Q: What does hybrid DFT (HSE06) give for phosphorus incorporated on the nitrogen sublattice next to beryllium in an interstitial position in wurtzite gallium nitride (charge +1, spin 1/2, about Cs symmetry, nucleus: Ga with 4 N at 1.93 to 1.97 Å, 3.88 Å from the atom with the most spin) (remark: this charge is never the stable one)?
A: The quadrupole coupling eQVzz/h of ⁶⁹Ga is 9.44 MHz, the field-gradient asymmetry η is 0.25, the net spin on the atom (in its Voronoi cell) is 0.005 electrons, the net s spin on the atom (in its PAW sphere) is 0.002 electrons, the net p spin on the atom (in its PAW sphere) is 0.001 electrons and the net d spin on the atom (in its PAW sphere) is 0.001 electrons.